Computed values

crystal & case & functional & remark & result \\
\hline
amorphous WO$_{3}$ with an OH density of 4.1 nm⁻², as a model of native W oxide & reaction O-[C5H13O2Si]* + Ru(EtCp)2 → O-Ru(EtCp)* + [C5H13O2Si]EtCp (Ru(EtCp)2 = bis(ethylcyclopentadienyl)ruthenium) at a full inhibitor layer of trimethoxy(propyl)silane (bound by Si(nPr)(OMe)3 + H* → SiC5H13O2* + CH4O; 2.0 per nm²), less one molecule per cell,, surface cell area 1.46 nm², p = 10 Pa & transition-state theory on HSE06-D3(BJ)//r²SCAN+rVV10 & not checked against measurements; from a constrained structure, not a true saddle; one patch of a glass that a learned potential made; with estimated vibrations & log10[k(250 °C)/s⁻¹] for the adsorbed precursor state reacting -38.0 \\
bare Cu(111) & NH3 adsorbed on a full inhibitor layer of acetylacetone (enol) (bound by Hacac → C5H7O2* + ½ H2; 2.7 per nm²), 1.48 nm² cell & rev-vdW-DF2//r²SCAN+rVV10 & r2SCAN+rVV10 missed its lab check on layers' densities and losses; includes a rearrangement of the surface & ΔE$_{ads}$ for the molecularly adsorbed state (negative = stable) -0.55 eV \\